First-principles data

[r2SCAN, against HSE06's band edges] monoclinic TiBa2O4 (space group P21/c, monoclinic), H_i: defect's donor level, below the conduction-band bottom = 1.93 eV, defect's acceptor level, above the valence-band top = 3.80 eV, defect's deepest level, from the nearer band edge = 1.93 eV, formation energy of interstitial H⁺ at the valence-band top, from H2 gas = -2.16 eV
[r2SCAN, against HSE06's band edges] orthorhombic HfAl2O5 (space group Pbam, orthorhombic), Cu_i: defect's donor level, below the conduction-band bottom = 1.18 eV, defect's acceptor level, above the valence-band top = 4.70 eV, defect's deepest level, from the nearer band edge = 1.64 eV
[r2SCAN, against HSE06's band edges] Mg2TiGeO6 (space group R3), interstitial F: defect's donor level, below the conduction-band bottom = 2.60 eV, defect's acceptor level, above the valence-band top = 2.44 eV, defect's deepest level, from the nearer band edge = 2.44 eV
[r2SCAN+rVV10, against HSE06's band edges] Li3AlSb2 (space group Cmce), interstitial H: defect's donor level, below the conduction-band bottom = 0.81 eV, defect's acceptor level, above the valence-band top = 0.55 eV, defect's deepest level, from the nearer band edge = 0.55 eV, formation energy of interstitial H⁺ at the valence-band top = 1.21 eV
[r2SCAN, against HSE06's band edges] tetragonal CuBS2 (space group I-42d, tetragonal), Ni_Cu: defect's donor level, below the conduction-band bottom = 2.23 eV, defect's acceptor level, above the valence-band top = 1.96 eV, defect's deepest level, from the nearer band edge = 0.80 eV, peak energy of the acceptor's emission = 1.82 eV, defect's classical barrier to capture = 5.63 eV
[r2SCAN, against HSE06's band edges] tetragonal AlSiAsO6 (space group P42nm, tetragonal), F_i: defect's donor level, below the conduction-band bottom = 2.38 eV, defect's acceptor level, above the valence-band top = 2.35 eV, defect's deepest level, from the nearer band edge = 2.35 eV
[r2SCAN, against HSE06's band edges] monoclinic Zn5SbO7F (space group Cm, monoclinic), Mn_Zn: defect's donor level, below the conduction-band bottom = 2.05 eV, defect's deepest level, from the nearer band edge = 0.97 eV
[r2SCAN, against HSE06's band edges] monoclinic Al2Si2O7 (space group C2/c, monoclinic), Cu_i: defect's donor level, below the conduction-band bottom = 1.88 eV, defect's acceptor level, above the valence-band top = 5.31 eV, defect's deepest level, from the nearer band edge = 1.88 eV
[r2SCAN+rVV10, against HSE06's band edges] orthorhombic Cd3Cs2Te4 (space group Ibam, orthorhombic), Na_Cd: defect's donor level, below the conduction-band bottom = 2.17 eV, dopant acceptor level above the valence-band top = 0.38 eV, defect's deepest level, from the nearer band edge = 0.38 eV
[r2SCAN, against HSE06's band edges] orthorhombic Cu2AgCs3Te2S (space group Cmcm, orthorhombic), Ni_Cu: defect's donor level, below the conduction-band bottom = 2.00 eV, defect's acceptor level, above the valence-band top = 1.91 eV, defect's deepest level, from the nearer band edge = 0.69 eV, peak of the defect's emission = 1.55 eV, defect's classical barrier to capture = 1.68 eV
[r2SCAN, against HSE06's band edges] tetragonal Bi4Sr9Ba3I4Br8 (space group P4/mmm, tetragonal), H_i: defect's donor level, below the conduction-band bottom = 1.32 eV, defect's acceptor level, above the valence-band top = 0.26 eV, defect's deepest level, from the nearer band edge = 0.26 eV, formation energy of interstitial H⁺ at the valence-band top = 1.30 eV
[a hydrogen-like model (on r2SCAN's band mass)] triclinic SnAl4In3Zn2MgSbN12 (space group P1, triclinic), V_N (remark: a hydrogen-like estimate): defect's donor level, below the conduction-band bottom = 0.03 eV